Simulation summary

CoPtAl₂ in Pmc2₁, #26, (010) face, 15.5 Å thick layer
functional: LDA
E_vac − EF: 5.1 eV

Au₂Cu₅ in C2/m, #12, (100) face, 8.7 Å thick layer
functional: PBE
computed E_gap: 0.0 eV